DFT results

According to HSE06 on r2SCAN+rVV10 geometries, MoTe$_2$ (2H polytype, P63/mmc) containing 5.4×10²⁰ Si atoms per cm³ on 2.08% of its Te lattice sites (bulk layered compound, periodic impurities in the neutral charge state, lattice vectors from r2SCAN+rVV10 before doping, SOC off) (remark: not checked against measurements) has a K conduction valley energy referenced to the CBM in the undoped host of 0.176 eV, a change on doping in the energy of the conduction valley at K relative to the band edge of -0.008 eV, a depth of the valence valley at K below the valence band edge in the undoped host of 0.052 eV and a Δ depth of the K valence valley below the valence band edge, doped vs. undoped of 0.011 eV.